Computed values

Within DFT-LDA, a silicon-for-arsenic substitution in Ca₂AlGeAs (space group P1̄) (1 out of 6) (remark: doubtful: it includes the strain energy of another functional's geometry) is found to have an energy of substitution of 2.40 eV.

A lead-for-germanium substitution in SnCoGe (space group F4̄3m) (1 out of 8) was studied in HSE, where its density of states N(E) averaged over approximately EF ± 0.4 eV equals 0.398 states/eV per atom.

Ba substituting for La (next to 10 Ge and 2 Pt) in La2PtGe3 (space group Pmm2) (1 in 8) was studied in r2SCAN-L, where its density of states N(E) averaged over approximately EF ± 0.4 eV equals 0.445 states/eV per atom.

a LaPTe(010) slab (space group Pnma) (thickness t = 8.0 Å) was studied in GGA-PBEsol (remark: doubtful: the gap is so narrow that the bands may be crossed or inverted), where its computed minimum direct band gap equals 0.145 eV.